Calculated properties

tetragonal Ag2MnAsS4 (space group I-4)
functional: r2SCAN meta-GGA
site moments (Mn): 3.98 μB
site moments (As): -0.05 μB
site moments (S): -0.08 μB

orthorhombic Ag3BSe4 (space group Pmn21)
functional: r2SCAN meta-GGA
volume: 22.2 Å³ per atom

tetragonal Cs2TaBr2Cl4 (space group I4/mmm)
functional: r²SCAN+rVV10 shifted to the HSE06 gap
refractive index at long wavelengths: 1.91
electronic permittivity: 3.65
refractive index at 589 nm: 1.76
birefringence at long wavelengths: 0.081
birefringence at 589 nm: 0.062
onset of direct absorption at 1 per μm: 1.53 eV

In2WO6 (space group P212121)
functional: r²SCAN + SOC
valence spin splitting: 0.00 meV
conduction spin splitting: 0.00 meV
conduction spin splitting coefficient α: 0.08 eV Å

monoclinic Rb3PbF7 (space group Cm)
functional: r2SCAN meta-GGA
mean electron effective mass: 1.20 electron masses

tetragonal Sr7Sb3O2 (space group I4/mmm)
functional: r²SCAN+rVV10
calculated band gap with spin-orbit coupling: 0.00 eV

monoclinic La4RuCu (space group C2/c)
functional: r2SCAN meta-GGA
colour CIELAB (L*): 81
colour CIELAB (a*): 0.00
colour CIELAB (b*): 2
colour CIELAB (C*): 2

hexagonal Pt2Ge3 (space group P63/mmc)
functional: r2SCAN meta-GGA
states at the Fermi level per eV per atom of its element (Pt 5d): 0.23
states at the Fermi level per eV per atom of its element (Ge 4s): 0.085
states at the Fermi level per eV per atom of its element (Ge 4p): 0.28

monoclinic K3SbCl7 (space group Cm)
functional: HSE06 hybrid DFT
calculated band gap: 0.87 eV

trigonal Li2UBr6 (space group P-31c)
functional: r²SCAN+rVV10
net magnetic moment: 0.22 μB per atom

Ni6SbSe2 (space group I4mm)
functional: r2SCAN meta-GGA
log moment slope with log volume: 2.95
hydrostatic bulk modulus: 132 GPa

tetragonal CsBr2F (space group P4/mmm)
functional: r²SCAN+rVV10 shifted to the HSE06 gap
refractive index at long wavelengths: 1.85
electronic permittivity: 3.44
refractive index at 589 nm: 1.94
birefringence at long wavelengths: 0.766
birefringence at 589 nm: 0.937
onset of direct absorption at 1 per μm: 3.99 eV